{"formula": "NaNiUS4", "sg": "P2_1/m", "xc": "HSE06", "calculated band-gap energy [eV]": 0.0}